DFT results

## rhodium thermal ALD on Rh(111), metal precursor Rh(CH2CHCH2)3, co-reactant 1,3-C6H8 (1,3-cyclohexadiene), doses: 10 Pa for 2 s then 100 Pa for 10 s, with 5 s purges, chd: 1,3-cyclohexadiene
a mean-field microkinetic model on r2SCAN+rVV10//rev-vdW-DF2 (worse than guessing on published processes) results
remark: this model missed its lab check; the model has no sink for the precursor's carbon, so any that stays limits growth; the slab's lower magnetic state isn't used; no growth of Rh; that may be false, as this functional puts deposition too far uphill
net growth per cycle of rhodium at a deposition temperature of 100 °C: 0.094 atoms/nm²
net growth per cycle of rhodium at a deposition temperature of 200 °C: 0.0061 atoms/nm²

## RhH(PF3)4/SiH2I2 thermal ALD process for RhSi on Si-terminated RhSi(011) (MnP type, b < a < c setting), doses: 10 Pa for 2 s then 100 Pa for 10 s, with 5 s purges
a mean-field microkinetic model on optB88-vdW//rev-vdW-DF2 (worse than guessing on published processes) results
remark: this model missed its lab check; growth from the precursor alone may be false; no growth of RhSi, with solid SiP favoured; that may be false, as this functional puts deposition too far uphill
net growth per cycle of rhodium at a deposition temperature of 100 °C: 0.00 atoms/nm²
net growth per cycle of silicon at a deposition temperature of 100 °C: 0.00 atoms/nm²
net growth per cycle of rhodium at a deposition temperature of 400 °C: 0.075 atoms/nm²
net growth per cycle of silicon at a deposition temperature of 400 °C: 0.10 atoms/nm²